First-principles data

- Sc₅Pd₂Au (space group I4/mcm), neutral Sc vacancy defect (12-fold site), 32-atom cell, from the pure elements: r2SCAN+SOC (remark: doubtful: it includes the strain energy of another functional's geometry) formation energy 2.15 eV
- ZrPdNiSn (space group F-43m), neutral Zr vacancy defect, 32-atom cell, from the pure elements: hybrid DFT (HSE06) (remark: doubtful: it includes the strain energy of another functional's geometry) formation energy 2.84 eV
- Al₃N₂As (space group P3m1), neutral As vacancy defect (site 2 of 2), 48-atom cell, from the pure elements: DFT-PBEsol formation energy -0.84 eV
- Sn4GeSi7 (space group Cm), neutral Si vacancy (site 2 of 7), 36-atom cell, from the pure elements: PET-OMat-S (machine-learned potential) (remark: doubtful: a label or description may not fit the structure that was computed) formation energy 0.93 eV
- Ba2V5O9 (space group P4/mmm), neutral O vacancy (site 4 of 4), 32-atom cell, from the pure elements: DFT (r2SCAN) (remark: doubtful) formation energy 5.30 eV
- Sr₄SnO₆ (space group R-3c), neutral native Sr interstitial, 44-atom cell, from the pure elements: DFT-PBEsol formation energy 3.69 eV
- Pb₃Sn₂S₃Se₂ (space group Cm), neutral S on the Se site (next to 3 Pb and 3 Sn), 30-atom cell, from the pure elements: DFT (r2SCAN) formation energy 0.02 eV
- Cd₄HgSeTe₄ (space group Cm), neutral Cd vacancy defect (next to 1 Se and 3 Te), 30-atom cell, from the pure elements: DFT (r2SCAN) (remark: doubtful) formation energy 2.89 eV